Formula, Case, Functional, Remark, VTS per cation [Å^3], Calculated electronic band gap (at the transition state) [eV]
"Pca2_1 ZrO2:(Y,Gd) with 3.12% Y and 3.12% Gd on the cation sublattice and 1.56% charge-compensating V_O on the O sublattice", "stress-free, one quasi-random Zr30YGdO63 cell, lowest unconstrained path found for polarization reversal in 32 formula units", r2SCAN+rVV10, 4f levels left out, 34.30, 4.00